DFT results

At the r²SCAN level, Ba₂Cu₂O₅ in Pbam shows a computed band gap of 0.0 eV.